1. β-hafnium: DFT (r2SCAN) formation energy per atom 0.21 eV/atom
2. Ca6La6ScGa6Al6Hf6SbO48 (space group P1, #1): HSE06, with a core hole and no reference mean O 1s core-level binding energy from HSE06 core-hole calculations 528.10 eV
3. Li12Ca2La2Te3 (space group P4/nmm, #129): DFT (r2SCAN) polarization contrast in reflectance at 800 nm 4 points
4. CuSiBO4 (space group I-4, #82): r2SCAN+U crystal density 3.93 g/cm³, energy relative to competing phases 82 meV atom⁻¹
5. Sc2NbB5 (space group Cmcm, #63): DFT (r2SCAN) crystal density 4.76 g/cm³, energy relative to competing phases 23 meV atom⁻¹, crystal binding energy relative to isolated atoms 6.56 eV/atom, electronic DOS g(EF) 0.29 per eV per atom
6. LaNdRhIrO6 (space group Cm): DFT (r2SCAN) (remark: 4f moments left out) magnetic moment 0.00 Bohr magnetons per atom
7. WMoSeS3 (space group P3m1, #156): hybrid DFT (HSE06) computed minimum vertical gap between the valence and conduction bands 1.06 eV
8. LiMg3Pd3GeSb2 (space group Imm2, #44): r2SCAN+rVV10 volume per atom 18.3 A^3/atom
9. SrZn2F6 (space group P-31m, #162): DD-r2SCANH with spin-orbit coupling DD-r2SCANH minimum direct gap minus fundamental gap 0.23 eV
10. LiAlSiTe4 (space group Pm, #6): r2SCAN+rVV10 bulk modulus 28 GPa
11. CdAs2 (cadmium diarsenide) (space group I4_122, #98): r2SCAN+rVV10 volume per atom 24.9 A^3/atom
12. MgNb6O16 (space group Cm): DFT-PBEsol formation energy per atom -2.70 eV/atom
13. SrZrTe3 (space group Pnma, #62): r2SCAN+rVV10 magnetic moment 0.00 Bohr magnetons per atom
14. NiPtRh2O6 (space group R3, #146): r2SCAN+U (remark: the magnetic order is undecided) magnetic moment 0.20 Bohr magnetons per atom
15. CsKAl2O4 (space group Pca2_1, #29): DFT (r2SCAN) computed VBM–CBM gap 4.82 eV
16. CuNi6O8 (space group Fm-3m, #225): DFT (r2SCAN) crystal density 6.42 g/cm³, energy relative to competing phases 80 meV atom⁻¹, crystal binding energy relative to isolated atoms 4.66 eV/atom, electronic DOS g(EF) 0.31 per eV per atom